Calculated properties

Q: What does rev-vdW-DF2 give for ScCp2Cl adsorbed on Al/Sc-terminated Al3Sc(111) precovered with 6.9 CH3 per nm² (surface cell area 2.03 nm²)?
A: The r$_{max}$(Sc–C), adsorbate-internal bonds is 2.52 angstrom, the d(C–C) in the adsorbate is 1.42 angstrom and the internal Sc-Cl bond length of the adsorbate is 2.42 angstrom.